Calculated properties

- Ti4VGa3 (I4/mmm, tetragonal), tin substitutional on gallium (8-fold site), 1 out of 12: r2SCAN+SOC substitution energy 0.52 eV
- TiMoC2 (R3m), Si substituting for C (site 2 of 2), 7.14% Si: r2SCAN+SOC electronic density of states near the Fermi level (within about 0.4 eV) 0.127 states/eV per atom
- ScTi2PtN (I4/mcm), neutral Sc vacancy, 30-atom cell: DFT-HSE06 electronic density of states near the Fermi level (within about 0.4 eV) 0.361 states/eV per atom
- RuFeIr6 (P4/mmm, tetragonal), cobalt substitutional on iron, 1 out of 4: DFT-PBEsol (remark: doubtful) substitution energy 0.14 eV
- chalcopyrite ZnSnP2 (I-42d), Si substituting for P, 1 in 16: DFT-r2SCAN unit-cell parameter a 5.638 Å, unit-cell parameter c 11.41 Å, mean distance between the dopant and its 4 nearest neighbours 2.483 Å, atomic volume change ΔΩ/Ω0 0.329 %
- TiHfZr7 (P-6m2, hexagonal): DFT-PBEsol E_f 0.01 eV atom⁻¹
- HfZr5S2Se10 (P1): r2SCAN+D3(BJ) hole effective mass mh* harmonically averaged over directions 0.596 m_e, mixing energy relative to Zr3SSe5 and Hf3SSe5 in the P31m structure 0.315 meV/atom
- LaNi2In (P63/mmc), Y substituting for La, 1 in 8: BEEF-vdW electronic density of states near the Fermi level (within about 0.4 eV) 0.715 states/eV per atom
- YbAuSb (P63mc): r2SCAN+D4+SOC (remark: doubtful: the average over energy may be far from the value at the Fermi level itself, and can even change the other way) electronic density of states near the Fermi level (within about 0.2 eV) 1.557 states/eV per atom
- Ba4Bi2O(100) (I4mm, tetragonal), 5.2 Å thick film: DFT-r2SCAN electron affinity (EA) 1.44 eV
- Y5NiPb3 (P63/mcm): DFT-HSE06 electronic density of states near the Fermi level (within about 0.4 eV) 0.524 states/eV per atom
- GaAlS3(010) (Pnma, orthorhombic), 5.3 Å thick film: DFT-r2SCAN electron affinity (EA) 3.99 eV
- Mo8Co3Ir5 (Fmm2, orthorhombic): DFT-r2SCAN average nearest-neighbor distance around Co (CN = 12) 2.700 Å
- PtCu8(001) (I4/mmm, tetragonal), 7.3 Å thick film: DFT-HSE06 (remark: doubtful) electron work function 4.48 eV
- Ta2ZnBr2Cl4 (C2/m, monoclinic): r2SCAN+D3(BJ) E_f -1.10 eV atom⁻¹
- SrGeSe3(001) (C2/m, monoclinic), 4.7 Å thick film: PET-MAD-S 1.6 (machine-learned potential) specific surface energy 0.16 J/m2
- Pt3TeS2Se3 (Cm, monoclinic): DFT-r2SCAN electronic density of states near the Fermi level (within about 0.2 eV) 0.101 states/eV per atom
- USeO5 (P2_1/m, monoclinic), atomically thin sheet, 1L nanosheet: r2SCAN+D3(BJ)-ATM electron affinity (EA) 5.05 eV
- YIrGa(001) (Pnma, orthorhombic), 7.7 Å thick film: HSE03 calculated E_gap 0.00 eV
- TiCo3 (P63/mmc): PBEsol+SOC total magnetic moment per atom 0.68 μB per atom
- NaSrAs (F-43m), neutral Li interstitial, 24-atom cell: DFT-HSE06 (remark: doubtful) total spin moment ms of the cell 0.500 μB, largest on-site spin moment 0.011 μB
- ThNI, bromine substitutional on iodine in a sheet, dopant: Br, 25%: DFT-PBEsol ionisation energy 5.85 eV
- WCr3 (Fm-3m, cubic): DFT-HSE06 electronic density of states near the Fermi level (within about 0.2 eV) 0.257 states/eV per atom
- Gd2Ti2O7 (Fd-3m), N substituting for O (next to 4 Gd), 1 in 28: DFT-r2SCAN (remark: doubtful) total spin moment ms of the cell 55 μB, largest on-site spin moment 6.894 μB
- NaCl-type PuBi(110), 6.7 Å thick film: DFT-PBEsol (remark: not the ground state) specific surface energy 1.01 J/m2
- RbIn5S8 (C2/m), Se substituting for S (site 4 of 4), 1 in 16: DFT-HSE06 (remark: doubtful: it includes the strain energy of another functional's geometry) substitution energy 0.11 eV
- Cu2CdSiS2Te2 (Fmm2, orthorhombic): DFT-r2SCAN volume per atom 23.3 Å3/atom
- LaZn4(110) (Cmcm, orthorhombic), 21.3 Å thick film: DFT-HSE06 electron work function 3.53 eV
- LaRuFeP2(100) (I-4m2, tetragonal), 3.9 Å thick film: DFT-HSE06 calculated E_gap 0.00 eV
- Hf4InAlN2 (Amm2, orthorhombic): DFT-r2SCAN unit-cell parameter a 14.49 Å, cell parameter along the b axis 3.203 Å, unit-cell parameter c 5.546 Å, mass per unit volume 11.40 g/cm^3, average nearest-neighbour interatomic distance 2.425 Å, average nearest-neighbor distance around In (CN = 12) 3.139 Å
- Mg2YPd5 (I4/mmm, tetragonal), cadmium substitutional on magnesium, 1 out of 8: DFT-r2SCAN unit-cell parameter a 4.204 Å, unit-cell parameter c 14.97 Å, mean distance between the dopant and its 12 nearest neighbours 2.824 Å, atomic volume change ΔΩ/Ω0 0.599 %
- Pd3Al (P4/mbm, tetragonal): TM volume per atom 14.4 Å3/atom